- TaNb3 in Fm-3m: r²SCAN elongation of the equilibrium crystal shape 1, flatness of the Wulff construction 1, average surface energy of the equilibrium crystal shape 2.382 J/m², 5 nm particle formation energy 0.337 eV per atom, equilibrium crystal shape (ECS) sphericity Ψ 0.96
- In1 Te3 Y1 in No. 40: r²SCAN+rVV10 E_form of the lowest-energy stoichiometric antisite pair 1.11 eV
- Ba1 O7 Sr1 Ta2 in No. 71, neutral vacant O site (Va_{O}): r²SCAN ΔM_tot per vacancy 0.00 μ_B
- Ca3Ti2O7 in Cmc21, neutral O vacancy, O-rich: r²SCAN defect formation energy 5.34 eV